Computed values

Within LDA, the (100) surface of gold (Au) (space group I4/mmm, #139) (thickness t = 15.2 Å) is found to have a density of states within about 0.2 eV of the Fermi level of 0.314 states/eV per atom.

Within LDA, a 2D slab of 1T-chromium ditelluride (space group P-3m1, #164) (3L) is found to have a density of states within about 0.2 eV of the Fermi level of 0.603 states/eV per atom, a spin polarisation near the Fermi level of 61.34 % and a largest spin moment on one atom of 2.558 μB.

Within GGA-PBE, the (110) surface of intermetallic ScZrCu2 (space group P4/mmm, #123) (thickness t = 9.0 Å) is found to have a density of states within about 0.2 eV of the Fermi level of 1.183 states/eV per atom.

A film, in (110) orientation, of intermetallic PdNi3 (parent-cubic {111} orientation, thickness of about 8 Å, with replacement of the outermost palladium by indium) was studied in GGA-PBE, where its density of states within about 0.2 eV of the Fermi level equals 1.508 states/eV per atom, its spin polarisation near the Fermi level equals -67.27 % and its largest spin moment on one atom equals 0.608 μB.

Within LDA, the (10-10) surface of silicon carbide (SiC) (space group P63/mmc, #194) (thickness t = 12.4 Å) is found to have a density of states within about 0.2 eV of the Fermi level of 0.371 states/eV per atom.

B27 titanium monosilicide was studied in rev-vdW-DF2, where its density of states within about 0.2 eV of the Fermi level equals 0.297 states/eV per atom.

The (100) surface of GaSb (space group I-4m2) (13.6 Å film) was studied in r²SCAN, where its density of states within about 0.2 eV of the Fermi level equals 0.396 states/eV per atom.

Within vdW-DF-cx, the (100) surface of intermetallic ZrGa3 (space group I4/mmm, #139) (thickness t = 5.8 Å) is found to have a density of states within about 0.2 eV of the Fermi level of 0.649 states/eV per atom.

Within GGA-PBE, the (11-20) surface of MnCdPI (space group P3m1, #156) (thickness t = 7.8 Å) (remark: doubtful: the cells may differ in a second way, such as a distortion that only some of them made, so their differences needn't come from the stated change) is found to have a density of states within about 0.2 eV of the Fermi level of 0.283 states/eV per atom, a spin polarisation near the Fermi level of -9.08 % and a largest spin moment on one atom of 2.799 μB.

The (110) surface of intermetallic AuIn (space group P4/mmm, #123) (thickness t = 13.4 Å) was studied in GGA-PBE, where its density of states within about 0.2 eV of the Fermi level equals 0.353 states/eV per atom.

The (010) surface of W2GeSi3 (space group Amm2, #38) (thickness t = 9.1 Å) was studied in LDA (remark: doubtful), where its density of states within about 0.2 eV of the Fermi level equals 0.495 states/eV per atom.

Within r2SCAN+rVV10, the (111) surface of AcH2 (space group Fm-3m) (10.1 Å film) is found to have a density of states within about 0.2 eV of the Fermi level of 0.197 states/eV per atom.

the tungsten titanium oxide WTiO4 (space group I-4m2, #119) was studied in GGA-PBE, where its density of states within about 0.2 eV of the Fermi level equals 0.340 states/eV per atom.

Within GGA-PBEsol, the (100) surface of PdS2 (space group Pbca) (8.3 Å film) is found to have a density of states within about 0.2 eV of the Fermi level of 0.271 states/eV per atom.

A film, in (100) orientation, of tantalum titanium silicide TaTiSi2 (roughly 10 angstroms thick, using the ordered phase's crystallographic axes, outermost titanium atoms replaced by zirconium) was studied in LDA, where its density of states within about 0.2 eV of the Fermi level equals 0.575 states/eV per atom.

Within GGA-PBE, Ti2CN (space group P4/mmm, #123) is found to have a density of states within about 0.2 eV of the Fermi level of 0.310 states/eV per atom and a mean Fermi velocity of 6.068 10⁵ m/s.